First-principles data

At the rVV10 level, an isolated sheet of InSbS [C2/m] (2 layers) shows an orientationally averaged effective hole mass (harmonic average) of 0.614 m0.
According to r²SCAN, CdZn3S3Te [Imm2] has an orientationally averaged effective hole mass (harmonic average) of 0.328 m0.
According to r2SCAN+rVV10, Hf5S8Se2 [C2/m] has an orientationally averaged effective hole mass (harmonic average) of 0.775 m0.
According to r²SCAN, ZnAl₂O₄ (zinc aluminum oxide) [Cmcm] has an orientationally averaged effective hole mass (harmonic average) of 1.454 m0.
According to r2SCAN+D3(BJ), a sheet of SnO2 [P-3m1] (2 layers) (remark: doubtful) has an orientationally averaged effective hole mass (harmonic average) of 4.102 m0.
At the LDA level, Y₁₆Sc₃Al₅O₃₆ (yttrium scandium aluminum oxide) [P1] (remark: doubtful) shows an orientationally averaged effective hole mass (harmonic average) of 6.986 m0.
According to GGA-PBEsol, Cs₂ZnSnSe₄ (cesium zinc tin selenide) [I-42m] has an orientationally averaged effective hole mass (harmonic average) of 0.555 m0, a Voigt–Reuss–Hill shear modulus of 11.59 GPa, an isotropic Young's modulus in the Voigt–Reuss–Hill (VRH) scheme of 29.54 GPa, a c11 of 36.85 GPa, a c12 of 11.29 GPa and a c13 of 7.49 GPa.
According to GGA-PBEsol, Cd₂Mg₂SSe₃ [Cm] has an orientationally averaged effective hole mass (harmonic average) of 0.385 m0.
At the LDA level, an isolated sheet of YHBrI [P-3m1] (2 layers) shows an orientationally averaged effective hole mass (harmonic average) of 1.028 m0.
According to r2SCAN+rVV10+SOC, Ge₂SnF₈ [C2/m] has an orientationally averaged effective hole mass (harmonic average) of 1.937 m0.
According to r²SCAN, CdSrCa₃O₅ (cadmium strontium calcium oxide) [Cm] (remark: doubtful) has an orientationally averaged effective hole mass (harmonic average) of 1.543 m0.
According to LDA, SiS₂ [P2₁/c] has an orientationally averaged effective hole mass (harmonic average) of 1.240 m0, a Voigt–Reuss–Hill shear modulus of 11.58 GPa, an isotropic Young's modulus in the Voigt–Reuss–Hill (VRH) scheme of 29.58 GPa and a Poisson's ratio νH in the Hill approximation of 0.277.
At the r²SCAN level, Ga₄AlP₅ (gallium aluminum phosphide) [R3m] shows an orientationally averaged effective hole mass (harmonic average) of 0.252 m0.
At the GGA-PBEsol level, Mg₂Mn₂Te₃Se [Fmm2] (remark: not the ground state) shows an orientationally averaged effective hole mass (harmonic average) of 0.332 m0, a Voigt–Reuss–Hill shear modulus of 11.64 GPa, an isotropic Young's modulus in the Voigt–Reuss–Hill (VRH) scheme of 32.00 GPa, an ω_max(Γ) of the simulation cell of 268.6 cm^-1, a largest atomic spin magnetic moment of 4.253 Bohr magnetons and a magnetocrystalline anisotropy energy (positive for an easy axis) of 0.060 meV atom⁻¹.
At the PBEsol+D3 level, Mg₂CdZn₂Se₅ (magnesium cadmium zinc selenide) [I-4m2] shows an orientationally averaged effective hole mass (harmonic average) of 0.360 m0.
According to MVS, InAl₂P₂As [Cm] has an orientationally averaged effective hole mass (harmonic average) of 0.353 m0.